DFT results

| Formula | Symmetry | Case | Method | Remark | Result |
|---|---|---|---|---|---|
| SnGeSi2O8 | P2 | neutral Si vacancy (site 1 of 2), 24-atom cell | RS-DDH | - | calculated electronic gap between occupied and empty levels 2.575 eV; total magnetic moment per cell 4 μ_B; maximum site-projected spin moment 0.770 μ_B |
| cubic LiLuNiSn | F$\bar{4}$3m, #216 | neutral oxygen interstitial defect, 32 atoms/cell | r2SCAN | - | calculated electronic gap between occupied and empty levels 0.199 eV; calculated largest energy gap near the Fermi level 0.205 eV |
| trigonal W$_2$S$_2$SeTe | P3m1, #156 | neutral sulfur vacancy (site 1 of 4), 36 atoms/cell | HSE06 | - | calculated electronic gap between occupied and empty levels 0.052 eV |
| hexagonal InAl$_3$Te$_4$ | P6$_3$mc, #186 | bismuth atom occupying a tellurium lattice site (site 1 of 4), on 1 of 24 sublattice sites | HSE06+D3(BJ) | - | calculated electronic gap between occupied and empty levels 0.000 eV |
| In8P7Sb | R3m | neutral In vacancy (site 1 of 8), 48-atom cell | AM05 | doubtful: the moment doesn't fit the electron count, so bands are partly filled on this k-mesh | calculated electronic gap between occupied and empty levels 0.000 eV |
| hexagonal mercury oxide | - | selenium atom occupying a mercury lattice site, on 1 of 12 sublattice sites | B3LYP | - | calculated electronic gap between occupied and empty levels 1.552 eV |
| Mo2S3Te | P-3m1 | neutral Te vacancy, 36-atom cell | TASK | - | calculated electronic gap between occupied and empty levels 0.000 eV |
| Rb2Ag2SeTe | P-6m2 | neutral Ag interstitial, 24-atom cell | revTPSS | - | calculated electronic gap between occupied and empty levels 0.000 eV |
| MgVSiO5 | Cc | neutral Si-on-V antisite, 32-atom cell | MGGAC | - | calculated electronic gap between occupied and empty levels 1.166 eV |
| monoclinic CaFeO$_2$Cl | C2/m, #12 | silver atom occupying a calcium lattice site, on 1 of 6 sublattice sites | HSE06 | not the ground state | calculated electronic gap between occupied and empty levels 0.968 eV; total magnetic moment per cell 29 μ_B; maximum site-projected spin moment 4.178 μ_B |
| rhombohedral WMoS$_3$Te | R3m, #160 | neutral sulfur vacancy (site 3 of 3), 24 atoms/cell | r2SCAN | - | calculated electronic gap between occupied and empty levels 0.017 eV |
| InGaAs2 | R3 | Si substituting for Ga (site 1 of 2), 12.5% Si | PBEsol | - | calculated electronic gap between occupied and empty levels 0.000 eV |
| monoclinic In$_2$Ga$_3$As$_2$Sb$_3$ | Cm, #8 | tellurium atom occupying an arsenic lattice site (next to 4 Ga), on 1 of 6 sublattice sites | PBEsol+D3(BJ) | - | calculated electronic gap between occupied and empty levels 0.000 eV |
| rhombohedral MgCN$_2$ (magnesium carbodiimide) | R$\bar{3}$m, #166 | erbium atom occupying a magnesium lattice site, on 1 of 16 sublattice sites | HSEsol | - | calculated electronic gap between occupied and empty levels 0.959 eV; total magnetic moment per cell 2 μ_B; maximum site-projected spin moment 2.072 μ_B |
| AuAsS4 | P-1 | neutral Au-on-S antisite (site 3 of 4), 36-atom cell | DD-PBE0 | - | calculated electronic gap between occupied and empty levels 1.119 eV; total magnetic moment per cell 1 μ_B; maximum site-projected spin moment 0.217 μ_B |
| monoclinic YPSe | Cm, #8 | sulfur atom occupying a phosphorus lattice site (site 1 of 2), on 1 of 10 sublattice sites | optB88-vdW | - | calculated electronic gap between occupied and empty levels 0.000 eV |
| rhombohedral Sb$_2$Se$_2$Te | R3m, #160 | iron atom occupying an antimony lattice site (next to 3 Se and 3 Te), on 1 of 14 sublattice sites | rVV10 | - | calculated electronic gap between occupied and empty levels 0.115 eV |
| monoclinic In$_2$Ga$_6$AsSb$_7$ | Cm, #8 | neutral gallium vacancy (site 5 of 6), 48 atoms/cell | r2SCAN0 | - | calculated electronic gap between occupied and empty levels 0.000 eV |
| zinc-blende indium(III) arsenide | - | silicon atom occupying an arsenic lattice site, on 1 of 16 sublattice sites | r2SCAN | - | calculated electronic gap between occupied and empty levels 0.000 eV |
| wolframite-type nickel(II) molybdate | - | gold atom occupying a molybdenum lattice site, on 1 of 4 sublattice sites | HSE06 | not the ground state | calculated electronic gap between occupied and empty levels 0.986 eV; total magnetic moment per cell 7 μ_B; maximum site-projected spin moment 1.695 μ_B |
| trigonal Pb$_2$SnSe$_2$Te | P$\bar{3}$m1, #164 | - | LDA | - | calculated electronic gap between occupied and empty levels 0.102 eV |
| monoclinic Sc$_5$Al$_3$N$_8$ | P2/m, #10 | phosphorus atom occupying a nitrogen lattice site (site 2 of 4), on 1 of 16 sublattice sites | r2SCAN+D3(BJ)-ATM | - | calculated electronic gap between occupied and empty levels 0.178 eV |
| Ge3AsP2 | C2/m | Sb substituting for Ge (next to 1 Ge and 3 P), 1 in 18 | rVV10 | - | calculated electronic gap between occupied and empty levels 0.000 eV |
| CuInS2 | R3m | N substituting for S (next to 1 Cu and 3 In), 1 in 14 | r2SCAN+SOC | - | calculated electronic gap between occupied and empty levels 0.000 eV |
| monoclinic In$_3$Al$_3$As$_4$Sb$_2$ | P2, #3 | cadmium atom occupying an indium lattice site (next to 2 As and 2 Sb), on 1 of 6 sublattice sites | WC | - | calculated electronic gap between occupied and empty levels 0.000 eV |
| W2MoSe2Te4 | P-6m2 | Fe substituting for Mo, 1 in 4 | rVV10 | - | calculated electronic gap between occupied and empty levels 0.000 eV |
| trigonal ZnCdTe$_2$ | P3m1, #156 | indium atom occupying a cadmium lattice site (site 2 of 3), dopant: In, 16.7% | WC | - | calculated electronic gap between occupied and empty levels 0.000 eV |
| Cd3HgSe3Te | P3m1 | neutral Cd interstitial, 32-atom cell | optB88-vdW | - | calculated electronic gap between occupied and empty levels 0.000 eV |
| Ga7AlAs2Sb6 | Cm | - | PBEsol | - | calculated electronic gap between occupied and empty levels 0.108 eV |
| rhombohedral Y$_3$In$_3$ZrTe$_8$ | R$\bar{3}$m, #166 | neutral indium-on-yttrium antisite, 30 atoms/cell | PBEsol | - | calculated electronic gap between occupied and empty levels 0.000 eV |
| orthorhombic vanadia | Pmmn, #59 | hydrogen atom occupying an oxygen lattice site (1-fold site), dopant: H, 5% | HSE06 | - | calculated electronic gap between occupied and empty levels 2.021 eV; total magnetic moment per cell 1 μ_B; maximum site-projected spin moment 0.985 μ_B |
| orthorhombic HgZnTe$_2$ | Pmn2$_1$, #31 | - | PBEsol | - | calculated electronic gap between occupied and empty levels 0.062 eV |